Calculated properties

At the r²SCAN level, tetragonal NiPdPtSn intermetallic (P4/nmm, tetragonal) shows a mean Ni Bader volume of 11.2 Å3, a mean Pd Bader volume of 15.7 Å3, a mean Pt Bader volume of 18.4 Å3 and a mean Sn Bader volume of 14.9 Å3.

According to r²SCAN, tetragonal ScPd7Te2 (scandium palladium telluride) (I4/mmm, tetragonal) has a mean Sc Bader volume of 9.9 Å3, a mean Pd Bader volume of 18.3 Å3 and a mean Te Bader volume of 21.7 Å3.

At the r²SCAN+U level, rhombohedral NiTi3V2(PO4)6 (R3, rhombohedral) shows a mean Ni Bader volume of 8.5 Å3, a mean Ti Bader volume of 6.8 Å3, a mean V Bader volume of 11.7 Å3, a mean P Bader volume of 2.8 Å3 and a mean O Bader volume of 15.1 Å3.

At the r²SCAN+rVV10 level, orthorhombic Bi2Sn6Se9 (bismuth tin selenide) (Cmcm, orthorhombic) shows a mean Bi Bader volume of 24.2 Å3, a mean Sn Bader volume of 23.8 Å3 and a mean Se Bader volume of 31.0 Å3.

At the r²SCAN level, Sc3InO (Cmcm) shows a mean Sc Bader volume of 13.8 Å3, a mean In Bader volume of 35.9 Å3 and a mean O Bader volume of 12.9 Å3.

At the r²SCAN level, CoGaAlS4 (P4122) shows a mean Co Bader volume of 10.3 Å3, a mean Ga Bader volume of 13.1 Å3, a mean Al Bader volume of 4.5 Å3 and a mean S Bader volume of 24.2 Å3.

At the r²SCAN+rVV10 level, C2HO2Br3 (C2/c) shows a mean C Bader volume of 6.1 Å3, a mean H Bader volume of 1.4 Å3, a mean O Bader volume of 16.2 Å3 and a mean Br Bader volume of 34.3 Å3.

At the r²SCAN+U+rVV10 level, Sr2CrO3Br (P4/nmm) shows a mean Sr Bader volume of 16.4 Å3, a mean Cr Bader volume of 8.2 Å3, a mean O Bader volume of 13.6 Å3 and a mean Br Bader volume of 33.1 Å3.

At the r²SCAN level, tetragonal SrLaMg2Ru intermetallic (P4/mmm, tetragonal) shows a mean Sr Bader volume of 26.3 Å3, a mean La Bader volume of 29.1 Å3, a mean Mg Bader volume of 17.8 Å3 and a mean Ru Bader volume of 56.3 Å3.

At the r²SCAN+rVV10 level, BaTiSe3 (C2221) shows a mean Ba Bader volume of 27.4 Å3, a mean Ti Bader volume of 9.6 Å3 and a mean Se Bader volume of 30.7 Å3.

According to r²SCAN+rVV10, triclinic YbPSe4 (P-1, triclinic) has a mean Yb Bader volume of 15.8 Å3, a mean P Bader volume of 14.5 Å3 and a mean Se Bader volume of 31.6 Å3.

According to r²SCAN, BaCa2Mg2Ga2 (R-3m) has a mean Ba Bader volume of 33.8 Å3, a mean Ca Bader volume of 17.2 Å3, a mean Mg Bader volume of 14.6 Å3 and a mean Ga Bader volume of 56.5 Å3.

At the r²SCAN level, BaRuIrSi2 (I-4m2) shows a mean Ba Bader volume of 25.2 Å3, a mean Ru Bader volume of 20.2 Å3, a mean Ir Bader volume of 24.3 Å3 and a mean Si Bader volume of 16.1 Å3.

At the r²SCAN level, monoclinic Hf3C2O (C2/m, monoclinic) shows a mean Hf Bader volume of 11.5 Å3, a mean C Bader volume of 13.7 Å3 and a mean O Bader volume of 12.0 Å3.

At the r²SCAN+rVV10 level, orthorhombic NaTlSe (sodium thallium selenide) (Pnma, orthorhombic) shows a mean Na Bader volume of 9.8 Å3, a mean Tl Bader volume of 33.4 Å3 and a mean Se Bader volume of 40.3 Å3.

At the r²SCAN+rVV10 level, Y10Sb3Se7 (C2/m) shows a mean Y Bader volume of 16.4 Å3, a mean Sb Bader volume of 39.4 Å3 and a mean Se Bader volume of 32.4 Å3.